Calculated properties

[PET-MAD-S 1.6 (machine-learned potential)] Zr2CuP2 (space group P63/mmc): Hill shear modulus = 71.28 GPa, Young's modulus (Voigt–Reuss–Hill average) = 183.0 GPa, elastic tensor component C11 = 248.7 GPa, elastic tensor component C12 = 120.7 GPa, elastic tensor component C13 = 95.26 GPa, elastic tensor component C33 = 177.9 GPa
[MACE-MPA-0 (machine-learned potential)] La2Y2PTeSe2 (space group P2/m), 2 + 2 superlattice: Hill shear modulus = 35.76 GPa, Young's modulus (Voigt–Reuss–Hill average) = 90.98 GPa, Hill-averaged Poisson ratio = 0.272, speed of sound (longitudinal, polycrystalline) = 4.414 km/s, transverse elastic wave velocity in the polycrystal = 2.470 km/s, Debye temperature from elastic constants = 271.7 K